Calculated properties

formula  case  theory  calculated band gap [eV]  experiment
A15 V3Al  non-spin-polarized  r2SCAN+rVV10  0.00  V3Al (A15, Pm-3n): band gap 0 eV (a metal, no gap)